DFT results

When Mo(CO)6 adsorbed on a full inhibitor layer of methanesulfonic acid (bound by MeSO3H → CH3SO3* + ½ H2; 6.1 per nm²) on bare (110) face of tungsten (1.48 nm² cell) is calculated with r2SCAN+rVV10, the shortest distance from the molecule's O to an inhibitor's H is 2.61 Å, the height of the precursor's Mo above the undisturbed layer's top heavy atom is 3.9 Å and the net Bader charge of the adsorbed molecule is -0.06 e.